Computed values

(11-20)-oriented rhombohedral CaZnPbAs₂ surface (space group R3m, no. 160) / r2SCAN+rVV10 / surface energy 0.9 J/m²